First-principles data

| crystal | case | method | remark | mean optical permittivity |
|---|---|---|---|---|
| polar Pca2₁ ZrO2 with cation-site fractions of 3.12% Sr and 3.12% W | relaxed lattice parameters and positions (zero stress), one Zr30SrWO64 SQS, no configurational averaging | HSE | not checked against measurements | 4.69 |
| polar Pca2₁ Hf0.5Zr0.5O2 with cation-site fractions of 12.5% In and 12.5% Ta | relaxed lattice parameters and positions (zero stress), one Hf12Zr12In4Ta4O64 SQS, no configurational averaging | DFT-LDA | not checked against measurements | 5.41 |
| tetragonal (P42/nmc) ZrO2 with Si on 6.25% of the cation sites | stress-free, one quasi-random Zr30Si2O64 cell | DFT-LDA | not checked against measurements | 5.46 |
| yttrium and niobium co-doped HfO2, monoclinic P21/c polymorph, 6.25% and 6.25% of cation sites respectively | relaxed lattice parameters and positions (zero stress), one Hf28Y2Nb2O64 SQS, no configurational averaging | GGA-PBEsol | not checked against measurements | 5.05 |
| HfO2 with the monoclinic P21/c structure and 6.25% cationic substitution by Ce | relaxed lattice parameters and positions (zero stress), one Hf30Ce2O64 SQS, no configurational averaging | r²SCAN | not checked against measurements | 4.68 |
| ZrO2 in the tetragonal P42/nmc phase with 3.12% gallium and 3.12% niobium substitution on the cation sublattice | relaxed lattice parameters and positions (zero stress), one Zr30GaNbO64 SQS, no configurational averaging | DFT-LDA | not checked against measurements | 5.61 |
| tetragonal (P42/nmc) ZrO2 with Al on 12.5% of the cation sites and compensating vacancies on 3.12% of the O sites | stress-free, one quasi-random Zr28Al4O62 cell | HSE | not checked against measurements; the tetragonal cell is distorted, and is tetragonal only on average | 4.49 |
| Pca2₁ HfO2 with 12.5% Bi on cation sites, compensated by vacancies on 3.12% of O sites | relaxed lattice parameters and positions (zero stress), one Hf28Bi4O62 SQS, no configurational averaging | r²SCAN | not checked against measurements | 4.88 |
| tetragonal (P42/nmc) phase of ZrO2 doped with In on 6.25% of cation sites, with 1.56% of the O sites vacant for charge compensation | in-plane cell vectors of the polar phase's (001) plane scaled by 0% biaxial strain, own orientation of lowest energy, one special quasi-random Zr30In2O63 cell | GGA-PBEsol | not checked against measurements | 5.50 |
| t-HfO2 (space group P42/nmc) with uncompensated vacancies on 1.56% of the O sublattice | in-plane lattice fixed to that of the (001)-oriented polar phase under -2% biaxial strain, own lowest-energy orientation, Hf32O63 supercell | r2SCAN+rVV10 | not checked against measurements | 4.92 |
| tetragonal (P42/nmc) ZrO2 with Al on 6.25% of the cation sites, Y on 6.25% of the cation sites and compensating vacancies on 3.12% of the O sites | stress-free, one quasi-random Zr28Al2Y2O62 cell | GGA-PBEsol | not checked against measurements | 5.36 |
| tetragonal (P42/nmc) HfO2 with Er on 6.25% of the cation sites and compensating vacancies on 1.56% of the O sites | clamped to the polar phase's (001) plane at 0% biaxial strain, in its own lowest orientation, one quasi-random Hf30Er2O63 cell | DFT-LDA | not checked against measurements; the tetragonal cell is distorted, and is tetragonal only on average | 5.10 |
| ZrO2 in the tetragonal P42/nmc phase with 3.12% germanium and 3.12% titanium substitution on the cation sublattice | relaxed lattice parameters and positions (zero stress), one Zr30GeTiO64 SQS, no configurational averaging | r²SCAN | not checked against measurements; the cell is held, and may deform if free | 5.07 |
| lutetium and tantalum co-doped Hf0.5Zr0.5O2, monoclinic P21/c polymorph, 3.12% and 3.12% of cation sites respectively | relaxed lattice parameters and positions (zero stress), one Hf15Zr15LuTaO64 SQS, no configurational averaging | r2SCAN+rVV10 | not checked against measurements | 4.75 |
| Pca2₁ ZrO2 with 6.25% Lu on cation sites, compensated by vacancies on 1.56% of O sites | relaxed lattice parameters and positions (zero stress), one Zr30Lu2O63 SQS, no configurational averaging | DFT-LDA | not checked against measurements | 5.41 |
| tetragonal (P42/nmc) phase of HfO2 doped with Fe on 18.8% of cation sites, with 4.69% of the O sites vacant for charge compensation | relaxed lattice parameters and positions (zero stress), one Hf26Fe6O61 SQS, no configurational averaging | HSE | not checked against measurements; the tetragonal cell is distorted, and is tetragonal only on average | 4.52 |